compound	space group	case	method	remark	dislocation binding energy for a Fermi level 0.28 eV above the valence band maximum, positive if attractive [eV]	dislocation binding energy for a Fermi level 0.69 eV above the valence band maximum, positive if attractive [eV]
cubic GaAs (gallium arsenide)	F4̄3m, no. 216	Li interstitial at the Ga-core Lomer dislocation, Burgers vector 1/2⟨110⟩, line along ⟨110⟩, glide plane (001), core structure: 5/7 ring, one defect per 16.0 Å of line	HSE06 on r²SCAN geometries	the same calculation in r2SCAN missed its lab check in Si; includes the potential of a charged line, which depends on the cell; the crystal between the cell's cores is strongly sheared	0.65	0.65